Relaxed structures from a DFT study of interstitial H in amorphous In-Mg oxide (In:Mg = 5:1)

They can include metastable forms and reference structures, such as a clean host or a free molecule. Learned potentials proposed many of the starting structures, and made any amorphous part.

A periodic cell (HIn50Mg10O85, charge +1), relaxed in r2SCAN:
146
Lattice="12.3427 0 0 0 12.3427 0 0 0 12.3427" pbc="T T T"
O 10.668 2.587 0.021
O 12.308 9.498 0.108
In 1.766 10.593 0.102
In 5.289 0.138 0.22
In 5.131 3.206 0.179
Mg 1.913 1.565 0.337
O 1.669 6.255 0.346
O 8.326 3.822 0.356
Mg 11.282 0.717 0.523
O 3.842 1.536 0.74
In 5.013 9.2 0.667
O 3.537 4.332 0.898
O 7.128 7.891 0.876
O 0.829 12.315 0.934
O 9.289 0.471 1.037
H 7.607 3.811 1.037
O 9.453 9.311 0.993
O 6.302 10.884 0.98
In 8.335 11.018 0.976
In 10.282 4.354 1.173
Mg 1.508 4.365 1.335
In 6.529 6.049 1.488
O 2.768 9.299 1.482
O 12.274 7.466 1.945
O 4.583 6.791 2.01
O 6.182 4.035 2.065
O 9.362 6.003 2.072
In 2.116 7.388 2.096
In 11.399 9.392 2.062
Mg 8.618 7.893 2.242
O 1.807 2.545 2.371
O 5.633 0.861 2.64
O 11.836 4.48 2.585
O 11.536 1.447 2.732
In 4.157 4.79 2.919
In 3.587 1.49 2.953
O 2.129 5.442 2.993
O 5 9.698 3.035
O 10.813 11.186 2.971
In 0.474 12.135 3.146
In 9.615 0.648 3.18
O 8.111 11.107 3.209
In 11.095 6.387 3.344
O 2.604 12.073 3.278
O 8.771 2.539 3.353
O 7.071 7.171 3.496
O 10.102 8.358 3.529
O 0.701 9.931 3.483
In 2.918 10.073 3.533
In 6.615 2.575 3.731
In 6.122 11.465 3.69
In 0.312 2.902 3.844
In 5.017 7.765 3.944
O 4.456 3.073 4.09
O 2.756 8.004 4.096
In 9.537 10.169 4.5
O 4.43 5.837 4.761
O 0.16 6.905 4.918
In 9.452 3.606 5.039
O 7.368 4.147 5.04
In 2.151 6.025 5
O 6.76 0.901 5.132
O 0.475 0.566 5.21
O 9.965 5.715 5.164
In 8.063 6.621 5.193
O 9.625 12.332 5.259
O 1.656 3.872 5.389
In 0.514 9.055 5.386
O 11.403 3.122 5.586
O 5.357 10.828 5.596
O 3.636 1.134 5.723
O 8.43 8.814 5.801
O 2.26 10.275 5.76
In 3.505 3.166 6.139
O 5.153 8.235 6.079
O 11.005 10.049 6.077
In 2.069 0.011 6.502
In 11.328 12.157 6.558
In 5.289 0.26 6.731
In 8.224 0.744 6.679
In 11.422 6.421 6.668
In 4.898 6.274 6.831
In 6.725 9.6 6.758
O 7.131 6.06 6.93
O 2.784 6.232 6.943
O 8.858 2.86 6.976
In 6.932 3.813 7.098
In 3.699 9.587 7.073
In 0.423 3.329 7.201
O 4.858 4.192 7.335
O 0.298 8.17 7.285
O 6.392 1.745 7.723
In 9.851 9.128 7.709
O 7.226 11.497 7.657
O 2.264 2.675 7.906
O 9.907 7.025 7.947
O 3.616 11.722 7.881
O 0.576 11.903 7.904
O 9.933 0.463 8.011
O 0.078 5.223 8.025
O 5.289 9.694 8.445
O 7.914 8.97 8.526
Mg 7.47 7.032 8.59
In 1.763 6.49 8.698
O 2.759 8.517 8.712
In 9.801 2.508 8.799
O 5.464 6.585 8.922
In 0.643 9.363 9.004
O 11.916 2.463 9.089
O 10.967 10.095 9.165
O 6.894 3.91 9.269
Mg 4.976 4.666 9.376
In 6.879 10.646 9.653
Mg 0.426 0.127 9.834
In 6.421 1.815 9.842
In 4.667 8.264 9.835
O 9.805 4.319 9.898
O 3.018 5.184 9.922
In 10.468 6.42 9.901
Mg 9.692 12.072 9.865
In 2.532 2.962 9.987
O 0.323 7.366 9.977
In 3.444 11.768 9.97
O 8.585 1.456 10.176
O 8.268 6.661 10.323
O 1.539 10.728 10.293
O 5.564 12.249 10.263
O 4.594 2.941 10.392
O 2.13 0.98 10.579
In 11.751 3.596 10.897
In 7.811 4.772 10.863
O 6.274 9.136 10.996
O 8.652 10.693 10.973
O 11.228 12.146 11.062
O 10.349 8.081 11.171
Mg 10.805 10.063 11.203
In 8.264 8.441 11.508
O 3.929 7.906 11.7
O 1.283 3.296 11.775
O 5.878 5.19 11.837
O 11.251 5.441 11.831
In 3.57 5.911 11.88
O 3.819 10.986 11.947
O 6.619 1.776 12.075
Mg 8.68 1.865 12.145
In 12.271 7.323 12.104

A periodic cell (HIn50Mg10O85, charge +1), relaxed in HSE06:
146
Lattice="12.3427 0 0 0 12.3427 0 0 0 12.3427" pbc="T T T"
O 10.672 2.596 0.029
O 12.302 9.493 0.107
In 1.75 10.598 0.1
In 5.291 0.144 0.201
In 5.129 3.215 0.177
Mg 1.912 1.564 0.328
O 8.332 3.849 0.347
O 1.672 6.267 0.351
Mg 11.278 0.715 0.525
In 4.977 9.244 0.644
O 3.849 1.534 0.733
O 3.545 4.344 0.895
O 7.172 7.844 0.861
O 6.303 10.888 0.938
O 0.831 12.314 0.935
O 9.283 0.47 1.045
H 7.619 3.837 1.026
O 9.448 9.323 0.988
In 8.332 11.018 1.006
In 10.304 4.379 1.151
Mg 1.522 4.37 1.339
In 6.485 6.052 1.467
O 2.759 9.303 1.468
O 12.281 7.478 1.941
O 4.581 6.788 2.025
O 6.172 4.044 2.068
O 9.421 6.005 2.08
In 2.119 7.391 2.095
In 11.393 9.392 2.059
Mg 8.633 7.864 2.231
O 1.804 2.548 2.362
O 11.851 4.489 2.567
O 5.621 0.853 2.665
O 11.544 1.44 2.75
In 3.58 1.487 2.926
In 4.159 4.787 2.927
O 2.141 5.451 2.994
O 4.992 9.715 3.033
O 10.811 11.182 2.968
In 9.629 0.649 3.193
O 8.1 11.113 3.218
In 0.471 12.132 3.159
In 11.114 6.393 3.344
O 2.599 12.078 3.293
O 8.76 2.508 3.401
O 7.078 7.167 3.501
O 10.102 8.367 3.523
O 0.698 9.935 3.492
In 2.913 10.075 3.521
In 6.602 2.559 3.749
In 6.121 11.473 3.719
In 0.306 2.925 3.822
In 5.025 7.774 3.934
O 4.432 3.056 4.081
O 2.768 8.011 4.07
In 9.538 10.172 4.497
O 4.431 5.849 4.75
O 0.166 6.922 4.914
In 2.16 6.039 4.994
In 9.435 3.613 5.056
O 7.35 4.094 5.061
O 0.464 0.508 5.219
O 6.747 0.892 5.157
O 9.96 5.726 5.168
In 8.087 6.682 5.201
O 9.619 12.319 5.271
O 1.656 3.877 5.378
In 0.511 9.076 5.395
O 11.403 3.135 5.563
O 5.369 10.832 5.608
O 3.624 1.138 5.797
O 8.418 8.834 5.789
O 2.274 10.254 5.772
In 3.486 3.165 6.144
O 5.155 8.237 6.073
O 10.992 10.046 6.089
In 2.063 12.323 6.502
In 11.316 12.155 6.576
In 8.217 0.733 6.687
In 11.435 6.449 6.66
In 5.283 0.252 6.753
In 4.913 6.269 6.808
In 6.722 9.605 6.76
O 7.144 6.061 6.908
O 2.801 6.253 6.926
O 8.852 2.849 6.987
In 6.923 3.799 7.102
In 3.699 9.562 7.091
In 0.409 3.349 7.185
O 4.856 4.192 7.313
O 0.318 8.184 7.277
O 6.385 1.735 7.741
In 9.864 9.139 7.73
O 7.212 11.495 7.669
O 2.244 2.745 7.919
O 3.611 11.687 7.893
O 0.568 11.976 7.904
O 9.914 0.458 8.025
O 0.103 5.245 7.976
O 9.942 7.045 7.951
O 5.296 9.668 8.447
O 7.924 8.971 8.502
Mg 7.464 7.036 8.573
In 1.784 6.463 8.683
O 2.775 8.487 8.727
In 9.779 2.52 8.806
O 5.469 6.572 8.901
In 0.659 9.291 9.045
O 11.874 2.532 9.064
O 11.015 10.059 9.173
O 6.885 3.905 9.268
Mg 4.967 4.658 9.36
In 6.879 10.638 9.651
Mg 0.433 0.064 9.843
In 6.414 1.815 9.849
In 4.691 8.237 9.833
O 9.785 4.333 9.906
O 3.024 5.187 9.924
In 10.45 6.417 9.905
Mg 9.677 12.105 9.896
In 2.533 2.947 9.984
O 0.34 7.328 9.981
In 3.441 11.761 9.97
O 8.581 1.478 10.193
O 8.259 6.669 10.307
O 1.548 10.697 10.29
O 5.561 12.246 10.265
O 4.586 2.938 10.391
O 2.127 0.964 10.566
In 11.746 3.587 10.895
In 7.795 4.785 10.85
O 6.283 9.131 10.988
O 8.653 10.686 10.951
O 11.227 12.142 11.066
O 10.349 8.064 11.177
Mg 10.795 10.056 11.197
In 8.265 8.44 11.508
O 1.284 3.288 11.749
O 3.974 7.884 11.702
O 5.876 5.179 11.832
O 11.268 5.435 11.815
In 3.551 5.907 11.87
O 3.806 10.994 11.948
O 6.609 1.786 12.074
In 12.269 7.318 12.104
Mg 8.675 1.88 12.162

A periodic cell (HIn50Mg10O85, charge -1), relaxed in r2SCAN:
146
Lattice="12.3427 0 0 0 12.3427 0 0 0 12.3427" pbc="T T T"
O 10.695 2.556 0.02
O 12.216 9.557 0.101
In 1.675 10.654 0.061
In 5.162 3.245 0.171
In 5.253 0.158 0.332
Mg 11.266 0.682 0.356
Mg 1.897 1.609 0.361
O 8.373 3.991 0.415
O 1.727 6.286 0.37
In 8.258 11.192 0.596
In 4.755 9.241 0.732
O 3.829 1.591 0.763
O 0.752 0.023 0.908
O 9.333 0.53 0.859
O 3.549 4.343 0.931
O 7.477 7.328 0.987
O 9.208 9.444 1.042
O 6.284 10.85 1.052
Mg 1.509 4.387 1.372
O 2.609 9.366 1.472
In 10.178 3.647 1.726
In 7.469 5.497 1.851
O 12.226 7.466 1.923
O 4.38 7.032 1.951
In 11.241 9.344 2.012
O 6.083 3.986 2.15
In 2.121 7.396 2.137
O 1.751 2.515 2.384
Mg 8.159 8.417 2.515
O 11.941 4.424 2.605
O 5.521 0.793 2.69
O 11.418 1.508 2.741
O 9.353 5.329 2.716
H 7.886 12.215 2.807
In 4.248 4.905 2.872
O 10.671 11.149 2.94
In 3.53 1.53 2.996
O 2.162 5.441 3.025
O 4.861 9.726 3.008
In 9.52 0.618 3.105
In 0.37 12.145 3.094
O 8.868 2.623 3.249
O 2.501 12.112 3.232
In 11.105 6.332 3.332
O 10.003 8.242 3.466
O 0.593 9.974 3.458
In 2.825 10.125 3.529
O 7.045 7.014 3.598
In 6.206 11.376 3.649
In 6.541 2.508 3.733
O 7.653 9.916 3.757
In 0.346 2.864 3.934
In 5.037 7.791 3.897
O 4.4 3.128 4.108
O 2.613 8.074 4.18
In 9.556 10.101 4.559
O 4.418 5.906 4.739
O 0.149 6.863 4.907
In 9.439 3.676 5.032
O 7.326 3.996 5.039
In 2.158 6.018 5.017
O 0.459 0.621 5.145
O 6.769 0.853 5.11
O 9.581 12.282 5.216
O 10.017 5.716 5.331
In 8.186 6.711 5.262
In 0.576 9.013 5.334
O 1.644 3.867 5.438
O 11.384 3.108 5.636
O 5.31 10.816 5.626
O 3.635 1.156 5.697
O 2.258 10.336 5.757
O 8.606 8.701 6
O 5.22 8.235 6.052
O 11.071 10.054 6.054
In 3.515 3.192 6.166
In 2.071 0.05 6.472
In 11.322 12.166 6.496
In 5.289 0.261 6.705
In 8.233 0.752 6.667
In 11.492 6.426 6.727
In 6.798 9.602 6.691
In 4.936 6.272 6.822
O 7.173 6.015 6.92
O 8.863 2.859 6.959
O 2.817 6.191 6.958
In 3.775 9.646 7.019
In 6.936 3.799 7.124
O 0.365 8.172 7.244
In 0.424 3.331 7.258
O 4.877 4.2 7.359
O 7.298 11.463 7.622
O 6.402 1.707 7.718
In 9.88 9.105 7.751
O 0.573 11.997 7.849
O 2.276 2.666 7.926
O 3.624 11.763 7.889
O 9.963 0.511 7.967
O 9.975 7.019 8.012
O 0.156 5.234 8.081
O 5.338 9.709 8.448
Mg 7.498 7.011 8.585
O 2.83 8.555 8.634
O 7.914 8.95 8.551
In 1.847 6.501 8.747
In 9.825 2.562 8.778
O 5.495 6.608 8.896
In 0.738 9.395 8.94
O 11.939 2.465 9.147
O 11.052 10.101 9.09
O 6.948 3.873 9.282
Mg 5.053 4.693 9.535
In 6.916 10.574 9.649
Mg 0.447 0.234 9.757
In 6.416 1.785 9.846
In 4.725 8.279 9.824
Mg 9.692 12.181 9.815
O 9.837 4.313 9.888
In 2.535 3.017 10.019
O 3.05 5.204 9.984
In 10.463 6.44 9.951
O 0.444 7.509 9.971
In 3.478 11.834 9.99
O 8.594 1.513 10.162
O 8.277 6.624 10.305
O 1.57 10.781 10.254
O 5.607 12.189 10.299
O 4.588 2.831 10.355
O 2.13 1.015 10.595
In 7.833 4.754 10.926
O 8.685 10.814 10.856
O 11.265 12.141 10.945
In 11.724 3.692 10.966
O 6.347 9.084 11.126
Mg 10.805 10.082 11.07
O 10.317 8.154 11.183
O 5.705 5.093 11.54
O 3.821 8.013 11.616
O 11.356 5.59 11.67
In 8.262 8.254 11.672
O 1.271 3.316 11.806
In 3.704 5.992 11.992
O 3.772 11.047 12.012
O 6.614 1.745 12.105
Mg 8.633 2.027 12.116
In 0.027 7.369 12.07

A periodic cell (HIn50Mg10O85, charge -1), relaxed in HSE06:
146
Lattice="12.3427 0 0 0 12.3427 0 0 0 12.3427" pbc="T T T"
O 10.692 2.563 0.045
O 12.213 9.542 0.09
In 1.66 10.651 0.053
In 5.162 3.248 0.175
In 5.246 0.155 0.29
Mg 11.262 0.678 0.362
Mg 1.896 1.601 0.356
O 8.357 3.993 0.405
O 1.738 6.294 0.374
In 8.26 11.176 0.596
O 3.834 1.58 0.761
In 4.729 9.265 0.757
O 0.757 0.013 0.907
O 9.325 0.517 0.855
O 3.562 4.348 0.937
O 7.475 7.324 0.993
O 9.216 9.435 1.014
O 6.275 10.861 1.006
Mg 1.526 4.382 1.376
O 2.599 9.37 1.468
In 10.166 3.671 1.73
In 7.467 5.5 1.851
O 12.227 7.471 1.909
O 4.372 7.031 1.98
In 11.242 9.346 2.001
In 2.128 7.391 2.137
O 6.086 3.997 2.172
O 1.751 2.517 2.383
Mg 8.174 8.415 2.51
O 11.929 4.425 2.615
O 9.37 5.387 2.646
O 5.514 0.789 2.722
O 11.442 1.485 2.758
H 7.875 12.318 2.823
In 4.244 4.903 2.882
O 10.672 11.148 2.927
In 3.525 1.522 2.972
O 2.165 5.442 3.028
O 4.856 9.731 3.014
In 9.535 0.633 3.11
In 0.373 12.139 3.105
O 8.926 2.656 3.261
In 11.107 6.345 3.321
O 2.502 12.111 3.259
O 10.019 8.261 3.459
O 0.592 9.979 3.466
In 2.818 10.121 3.523
O 7.054 7.033 3.619
O 7.689 9.969 3.678
In 6.209 11.385 3.676
In 6.516 2.497 3.754
In 0.34 2.874 3.926
In 5.038 7.791 3.899
O 4.379 3.111 4.102
O 2.601 8.075 4.165
In 9.56 10.117 4.544
O 4.416 5.913 4.735
O 0.144 6.87 4.899
In 2.156 6.023 5.012
O 6.765 0.852 5.134
In 9.442 3.67 5.063
O 7.328 3.948 5.055
O 0.453 0.581 5.152
O 9.581 12.287 5.225
O 10.004 5.719 5.32
In 8.192 6.74 5.279
In 0.574 9.022 5.332
O 1.644 3.867 5.431
O 11.393 3.111 5.639
O 5.34 10.817 5.638
O 3.629 1.159 5.765
O 2.276 10.314 5.762
O 8.588 8.732 5.982
O 5.215 8.236 6.056
O 11.058 10.058 6.054
In 3.496 3.19 6.173
In 2.066 0.016 6.458
In 11.314 12.167 6.508
In 5.286 0.252 6.723
In 8.229 0.74 6.678
In 11.501 6.443 6.711
In 6.79 9.602 6.718
In 4.935 6.268 6.812
O 7.175 6.012 6.914
O 2.822 6.206 6.943
O 8.854 2.85 6.974
In 3.776 9.627 7.039
In 6.925 3.785 7.128
O 0.376 8.185 7.228
In 0.417 3.347 7.259
O 4.876 4.2 7.332
O 7.295 11.46 7.639
O 6.396 1.694 7.732
In 9.883 9.11 7.745
O 0.57 12.057 7.84
O 2.263 2.736 7.948
O 3.62 11.73 7.892
O 9.95 0.51 7.978
O 0.171 5.256 8.04
O 10.005 7.032 8.004
O 7.925 8.944 8.53
O 5.345 9.697 8.457
Mg 7.476 7.011 8.585
O 2.849 8.534 8.648
In 1.866 6.476 8.74
In 9.809 2.57 8.785
O 5.485 6.602 8.886
In 0.747 9.34 8.962
O 11.905 2.52 9.138
O 11.083 10.065 9.083
O 6.931 3.868 9.279
Mg 5.046 4.689 9.539
In 6.928 10.573 9.649
Mg 0.458 0.18 9.762
In 6.404 1.786 9.849
In 4.749 8.27 9.833
Mg 9.684 12.218 9.843
O 9.814 4.314 9.897
In 10.436 6.428 9.943
In 2.535 3.008 10.025
O 3.054 5.205 9.994
O 0.485 7.486 9.978
In 3.47 11.821 9.982
O 8.584 1.538 10.172
O 1.571 10.757 10.245
O 8.263 6.609 10.297
O 5.595 12.188 10.295
O 4.58 2.829 10.363
O 2.133 0.999 10.581
O 8.683 10.842 10.849
In 7.821 4.742 10.916
O 11.268 12.138 10.947
In 11.712 3.678 10.974
O 6.392 9.073 11.085
Mg 10.794 10.07 11.054
O 10.306 8.137 11.166
O 5.699 5.081 11.539
O 11.379 5.589 11.625
O 3.894 7.999 11.641
In 8.262 8.226 11.676
O 1.268 3.301 11.791
In 3.703 5.985 11.989
O 3.756 11.044 12.003
O 6.597 1.749 12.1
Mg 8.622 2.027 12.131
In 0.03 7.356 12.061

A periodic cell (In50Mg10O85), relaxed in r2SCAN:
145
Lattice="12.3427 0 0 0 12.3427 0 0 0 12.3427" pbc="T T T"
O 10.628 2.492 0.04
O 12.262 9.494 0.086
In 1.698 10.61 0.05
In 5.257 0.131 0.225
In 5.173 3.232 0.155
Mg 1.904 1.573 0.346
O 8.352 3.99 0.407
O 1.719 6.253 0.361
Mg 11.243 0.65 0.464
O 3.846 1.55 0.747
In 4.782 9.201 0.718
In 8.261 11.077 0.752
O 3.552 4.309 0.917
O 9.378 9.387 0.936
O 0.782 12.321 0.914
O 7.475 7.4 0.958
O 6.242 10.827 0.972
O 9.187 0.512 1.081
Mg 1.514 4.36 1.345
O 2.653 9.348 1.486
In 10.147 3.707 1.681
In 7.437 5.553 1.782
O 4.397 6.992 1.946
O 12.235 7.443 1.933
In 11.323 9.349 2.018
O 6.1 4.016 2.146
In 2.134 7.37 2.117
O 1.788 2.495 2.375
Mg 8.238 8.475 2.442
O 5.642 0.801 2.632
O 11.912 4.423 2.598
O 11.511 1.505 2.69
O 9.313 5.376 2.687
In 3.592 1.512 2.943
In 4.242 4.876 2.862
O 10.758 11.191 2.912
O 2.158 5.413 3.016
O 4.923 9.7 3.026
In 0.467 12.148 3.09
In 9.663 0.658 3.177
O 7.962 10.48 3.181
O 8.89 2.592 3.252
In 11.095 6.335 3.332
O 2.595 12.089 3.254
O 10.01 8.289 3.471
O 0.631 9.96 3.463
In 2.863 10.09 3.536
O 7.074 7.209 3.597
In 6.57 2.522 3.717
In 6.144 11.386 3.668
In 0.376 2.883 3.907
In 5.005 7.758 3.908
O 4.427 3.09 4.089
O 2.656 8.04 4.16
In 9.591 10.152 4.513
O 4.435 5.865 4.738
O 0.156 6.876 4.901
O 6.831 0.807 5.046
In 9.451 3.683 5.042
O 7.347 4.002 5.024
In 2.157 6 5.006
O 0.472 0.592 5.137
In 8.197 6.767 5.239
O 9.591 12.303 5.193
O 10.014 5.738 5.301
In 0.569 9.019 5.345
O 1.655 3.854 5.432
O 11.394 3.091 5.608
O 5.362 10.803 5.599
O 3.664 1.133 5.717
O 2.264 10.312 5.755
O 8.502 8.85 5.876
O 5.162 8.236 6.079
O 11.052 10.069 6.057
In 3.525 3.169 6.158
In 2.078 0.038 6.472
In 11.336 12.177 6.512
In 5.296 0.224 6.723
In 8.22 0.739 6.67
In 11.493 6.433 6.713
In 4.926 6.259 6.819
In 6.732 9.59 6.781
O 7.178 6.041 6.879
O 2.804 6.204 6.946
O 8.87 2.841 6.953
In 6.945 3.808 7.103
In 3.71 9.583 7.067
In 0.416 3.308 7.254
O 4.883 4.192 7.344
O 0.332 8.191 7.251
O 6.401 1.713 7.672
In 9.868 9.138 7.73
O 7.246 11.479 7.662
O 2.274 2.666 7.92
O 3.617 11.714 7.87
O 0.574 12.04 7.859
O 9.936 0.462 7.966
O 9.95 7.046 7.96
O 0.127 5.217 8.063
O 7.912 8.944 8.533
O 5.301 9.7 8.482
Mg 7.508 6.991 8.568
In 1.842 6.454 8.748
O 2.798 8.508 8.683
In 9.815 2.514 8.783
O 5.504 6.583 8.883
In 0.681 9.338 8.996
O 11.008 10.124 9.124
O 11.927 2.427 9.152
O 6.95 3.857 9.255
Mg 5.054 4.672 9.524
In 6.893 10.573 9.697
Mg 0.405 0.206 9.795
In 6.417 1.778 9.814
In 4.719 8.233 9.836
Mg 9.679 12.119 9.837
O 9.839 4.284 9.863
In 10.489 6.394 9.9
In 2.528 2.989 10.015
O 3.05 5.175 9.979
O 0.402 7.422 9.958
In 3.438 11.799 9.96
O 8.586 1.474 10.172
O 1.525 10.763 10.243
O 4.586 2.819 10.341
O 8.295 6.588 10.273
O 5.575 12.196 10.272
O 2.118 0.99 10.594
In 7.851 4.721 10.896
O 8.643 10.789 10.927
In 11.692 3.628 10.985
O 11.215 12.123 11.032
O 10.34 8.106 11.118
O 6.344 9.029 11.099
Mg 10.772 10.052 11.145
O 5.72 5.082 11.534
O 3.812 7.981 11.627
In 8.289 8.24 11.599
O 11.307 5.529 11.692
O 1.249 3.28 11.808
In 3.701 5.96 11.982
O 3.767 11 11.954
O 6.604 1.744 12.069
In 12.335 7.307 12.073
Mg 8.598 1.972 12.155

A periodic cell (HIn50Mg10O85, charge +1), relaxed in r2SCAN:
146
Lattice="12.3427 0 0 0 12.3427 0 0 0 12.3427" pbc="T T T"
O 10.65 2.596 0.027
In 1.745 10.566 0.049
O 12.282 9.489 0.095
In 5.198 3.15 0.226
Mg 1.931 1.536 0.338
O 8.305 3.998 0.336
O 1.72 6.236 0.349
Mg 11.255 0.735 0.526
O 3.881 1.417 0.814
In 5.138 8.906 0.841
O 3.579 4.263 0.922
O 7.098 7.655 0.909
In 8.262 11.065 0.913
O 0.831 12.294 0.915
O 9.316 9.303 1.041
O 6.2 10.871 1.011
O 9.241 0.505 1.051
In 10.239 4.354 1.175
Mg 1.583 4.346 1.315
In 7.114 5.617 1.36
O 2.762 9.336 1.478
H 6.17 1.038 1.829
O 12.262 7.448 1.948
O 4.485 6.922 1.997
In 11.36 9.375 2.033
O 9.223 6.002 2.1
In 2.171 7.384 2.095
O 6.102 4.013 2.184
Mg 8.505 7.939 2.347
O 1.758 2.532 2.355
O 5.792 0.948 2.722
O 11.517 1.436 2.692
O 11.68 4.462 2.704
In 4.238 4.876 2.894
O 10.795 11.18 2.937
In 3.534 1.555 2.984
O 2.152 5.415 2.99
O 5.018 9.678 3.082
In 0.478 12.118 3.091
In 9.605 0.659 3.177
O 8.113 11.109 3.195
O 2.653 12.09 3.309
O 8.766 2.549 3.435
In 11.069 6.403 3.369
O 0.694 9.941 3.447
O 10.097 8.356 3.532
In 2.916 10.067 3.51
O 7.092 7.272 3.644
In 6.158 11.398 3.734
In 6.64 2.7 3.869
In 0.282 2.862 3.866
In 5.033 7.736 3.975
O 4.447 3.089 4.1
O 2.728 8.011 4.132
In 9.569 10.192 4.498
O 4.438 5.83 4.792
O 0.169 6.895 4.911
In 2.154 6.004 4.994
O 0.464 0.583 5.108
O 6.731 0.913 5.143
In 9.503 3.635 5.074
O 7.419 4.253 5.099
O 9.986 5.736 5.205
O 9.608 0.007 5.263
In 8.086 6.65 5.292
In 0.53 9.045 5.349
O 1.647 3.849 5.397
O 5.361 10.833 5.605
O 3.647 1.167 5.717
O 11.411 3.044 5.655
O 2.258 10.274 5.743
O 8.47 8.888 5.846
O 5.137 8.24 6.12
O 11.051 10.093 6.057
In 3.518 3.201 6.164
In 2.061 0.014 6.385
In 11.317 12.217 6.534
In 5.28 0.268 6.744
In 8.206 0.753 6.693
In 11.482 6.427 6.692
In 6.712 9.602 6.78
In 4.892 6.281 6.887
O 8.854 2.864 6.981
O 7.13 6.1 7.015
O 2.782 6.213 6.952
In 6.95 3.851 7.14
In 3.67 9.553 7.08
In 0.455 3.299 7.24
O 0.342 8.171 7.254
O 4.879 4.207 7.374
O 6.394 1.757 7.72
In 9.842 9.157 7.677
O 7.206 11.503 7.664
O 3.581 11.697 7.795
O 0.577 12.152 7.836
O 2.316 2.734 7.944
O 9.959 7.064 7.936
O 9.9 0.472 8.047
O 0.122 5.204 8.04
O 7.906 8.98 8.535
O 5.263 9.707 8.479
In 1.82 6.425 8.747
Mg 7.401 7.076 8.678
O 2.753 8.497 8.745
In 9.837 2.522 8.784
O 5.428 6.617 8.983
In 0.628 9.277 9.012
O 11.942 2.425 9.139
O 10.993 10.072 9.124
O 6.907 3.903 9.27
Mg 5.034 4.686 9.5
In 6.895 10.607 9.663
Mg 0.359 0.217 9.788
In 6.428 1.808 9.838
O 9.909 4.36 9.808
In 3.315 11.754 9.829
In 10.494 6.467 9.891
In 4.647 8.317 9.901
Mg 9.616 12.188 9.947
In 2.568 2.976 10.024
O 3.063 5.16 9.992
O 0.33 7.315 9.986
O 8.564 1.586 10.237
O 1.407 10.758 10.218
O 5.545 12.24 10.158
O 8.3 6.65 10.334
O 4.635 2.876 10.439
O 2.119 0.99 10.574
In 7.946 4.711 10.796
In 11.762 3.606 10.923
O 8.639 10.76 10.988
O 6.338 9.102 11.053
Mg 10.823 10.096 11.133
O 11.199 12.173 11.06
O 10.36 8.107 11.195
In 8.284 8.376 11.599
O 3.933 7.906 11.742
O 3.716 10.9 11.704
O 1.294 3.283 11.801
O 5.871 5.098 11.784
O 11.245 5.446 11.865
In 3.699 5.899 11.97
In 12.305 7.295 12.124
O 6.591 1.606 12.229
Mg 8.615 1.99 12.254
In 5.144 12.299 12.295
